Simulation summary

* Cd3S2Se (space group No. 156), neutral native Cd interstitial (Cd_i), 36 atoms per supercell, pure elements as reference: PET-OMAD-S (machine-learned potential) ΔEf 1.9 eV